MnAu2Ga (Pmmm) by PBEsol+SOC => mean density of states in a window of roughly ±0.4 eV centred on E$_{F}$ 0.498 states/eV per atom, maximum spin magnetic moment on a single atom 3.664 μB, largest orbital moment magnitude on any atom 0.021 μB